{"formula": "rhombohedral Ca2AuO2Cl", "sg": "R-3m, No. 166", "case": "+1% (0001) biaxial strain", "xc": "DFT (r2SCAN)", "calculated electronic band gap [eV]": 3.26}